First-principles data

| compound | space group | case | functional | remark | result |
|---|---|---|---|---|---|
| monoclinic Ba3SrRu2O9 | C2/c, monoclinic | (010) facet, top layer half a layer of Ba2Sr2, then O | DFT-r2SCAN | - | energy of filled surface states above the top of the valence band 0.16 eV; direction-averaged surface stress (tensile positive) 1.6 N/m |
| tetragonal SZO | I4/mcm, tetragonal | point defect Al_Zr, at the defect's most favorable μ limit | r2SCAN with HSE06 band edges | The perfect crystal gains by a distortion that a defect or a carrier set off in another calculation, so it is probably unstable at 0 K, and these numbers are for the undistorted form | formation energy at the VBM for charge state +2 -0.30 eV; formation energy at the VBM for charge state +1 0.62 eV; formation energy at the VBM for charge state 0 1.59 eV; formation energy at the VBM for charge state -1 2.80 eV |
| orthorhombic ScCo2CP | Cmcm, orthorhombic | (112) facet, top layer Co, then P | DFT-r2SCAN | - | surface energy per unit area 1.57 J/m^2 |
| CuAu-ordered copper aluminum disulfide | - | point defect Mg_Al, at the defect's most favorable μ limit | r2SCAN with HSE06 band edges | further charges may be stable | defect formation enthalpy with the Fermi energy at midgap -0.26 eV |
| HfVS4 | C2/m | - | r2SCAN+rVV10 | - | magnitude of the V spin magnetic moment with spin-orbit coupling 1.15 Bohr magnetons; total spin magnetic moment with spin-orbit coupling 1.01 μB per formula unit |
| tetragonal SiO2 (silica) | I-42d, tetragonal | point defect Li_i, at the defect's most favorable μ limit | r2SCAN with HSE06 band edges | further charges may be stable | formation energy at the VBM for charge state +1 -3.95 eV |
| TiCuSn | P63mc | - | DFT-r2SCAN | - | DOS at the Fermi level (SOC included) 0.39 per eV per atom |
| monoclinic LiLa2IrO6 | P21/c, monoclinic | (001) facet, top layer La2O2, then 2 O, from the bulk band edges | DFT-r2SCAN | - | E_vac − E_CBM 2.96 eV |
| rhombohedral In2(CN2)3 | R-3c, rhombohedral | (01-12) facet, top layer N, then C, from the bulk band edges | DFT-HSE06 | - | VBM depth below vacuum 7.26 eV |
| tetragonal ordered Mg0.5Zn0.5S | P-4m2, tetragonal | point defect V_S | r2SCAN with HSE06 band edges | further charges may be stable | no. of unpaired electrons for defect charge +2 0.00; no. of unpaired electrons for defect charge 0 0.00; no. of unpaired electrons for defect charge -1 1 |
| bixbyite indium(III) oxide | Ia-3, cubic | Al_In–Mg_In | DFT-HSE06 | the host may rearrange around Al_In–Mg_In(+2); shallow levels aren't counted | highest stable q 2 e |
| monoclinic TiTa3Nb | C2/m, monoclinic | (510) facet, top layer TiTa3Nb, then TiTa3Nb | DFT-r2SCAN | - | surface energy per unit area 2.35 J/m^2 |
| orthorhombic Ba2YInSe5 | Cmc21, orthorhombic | (010) facet, top layer Se, then InSe, from the bulk band edges | r2SCAN+rVV10 | - | VBM depth below vacuum 6.03 eV |
| orthorhombic BaSbO2Cl | Cmcm, orthorhombic | point defect V_O, at the defect's most favorable μ limit | r2SCAN with HSE06 band edges | further charges may be stable | defect formation enthalpy with the Fermi energy at midgap 1.67 eV |
| hexagonal CaAgP | P-62m, hexagonal | (11-20) facet, top layer Ag, then 2 Ag | DFT-r2SCAN | - | electron work function 4.15 eV |
| orthorhombic GeB3 | Imma, orthorhombic | (011) facet, top layer 2 B, then GeB3 | DFT-r2SCAN | - | surface energy per unit area 2.54 J/m^2 |
| lithium niobate-type magnesium titanate | - | point defect Mg_i | r2SCAN with HSE06 band edges | further charges may be stable | PL band width W(300 K) for hole capture by the +1 state 0.66 eV |
| trigonal Mn4B2S6O25 | P-3, trigonal | (0001) facet, top layer Mn, then 3 O, from the bulk band edges | r2SCAN+U | - | VBM depth below vacuum 6.09 eV |
| trigonal CoTc2O8 | P-3m1, trigonal | - | DFT-HSE06 | - | calculated monolayer bandgap E_g 3.34 eV |
| LaPO4 | P21/c | (011) surface, ending in O over O and La | DFT-r2SCAN | - | outward relaxation of surface O atoms relative to the slab center -0.01 angstrom |
| δ-tantalum nitride | Fm-3m, cubic | Cu as a dilute alloying solute | DFT-r2SCAN | it replaces Ta; with a chemical potential of -0.6 eV for the replaced atom | impurity solution energy relative to its pure element 0.52 eV |
| Bi2O2(TeO3) | Aem2 | Bi on Te's site, in the growth that favours it most | r2SCAN+rVV10 with HSE06 band edges | further charges may be stable | defect formation enthalpy with the Fermi energy at midgap 0.76 eV |
| rhombohedral Ca3RuO6 | R-3, rhombohedral | (10-11) facet, top layer CaO, then O and, on the other side, top layer O, then Ca | DFT-r2SCAN | - | average surface energy 0.99 J/m^2; average isotropic surface stress (positive = tensile) -0.3 N/m |
| monoclinic Fe5C2 | C2/c, monoclinic | (001) facet, top layer FeC, then Fe | DFT-r2SCAN | - | direction-averaged surface stress (tensile positive) 2.1 N/m |
| CaIr2ZnSi | P4/nmm | (100) surface, ending in CaIr2ZnSi over CaIr2ZnSi | DFT-r2SCAN | - | direction-averaged surface stress (tensile positive) 1.0 N/m |
| rhombohedral GeSb2Te4 (GST124) | R3m, rhombohedral | - | r2SCAN+rVV10 | - | monolayer thickness t (top to bottom atomic plane) 11.05 angstrom; monolayer strain on release from the crystal 0.0 %; repeat distance per layer in the bulk 14.26 angstrom; distance of closest approach between atoms of different layers 4.03 angstrom |
| hexagonal Sc5Ge3 | P63/mcm, hexagonal | (10-11) facet, top layer half a layer of Sc, then Ge, Sc, ScGe, Sc, Ge, 2 Sc and Ge | DFT-r2SCAN | - | surface energy per unit area 1.64 J/m^2 |
| La7Pd3 | P63mc | (10-10) surface, ending in La over 2 La | DFT-r2SCAN | - | surface energy per unit area 0.85 J/m^2 |
| orthorhombic ordered Bi2Se1.5S1.5 | Pmc21, orthorhombic | point defect H_i, at the defect's most favorable μ limit | r2SCAN+rVV10 with HSE06 band edges | - | formation energy at the VBM for charge state +1 -0.22 eV; formation energy at the VBM for charge state -1 2.72 eV |
| xifengite (Fe5Si3) | - | (0001) facet, top layer half a layer of Fe, then Fe3Si3 | DFT-r2SCAN | - | outward relaxation of surface Fe atoms relative to the slab center -0.06 angstrom |
| cubic tin tungstate | - | (110) facet, top layer SnO, then O | DFT-r2SCAN | - | calculated E_gap at the surface 3.54 eV |
| M-type lutetium tantalate | C2/c, monoclinic | point defect V_Lu, at the defect's most favorable μ limit | r2SCAN with HSE06 band edges | - | defect formation enthalpy with the Fermi energy at midgap 1.80 eV |